- an adatom of Al on free-standing monolayer h-BN: HSE06 (remark: the conduction band edge is a weakly bound state; such values missed their lab check) donor level (0/+) below Ec 3.18 eV, acceptor level (−/0) below Ec 0.27 eV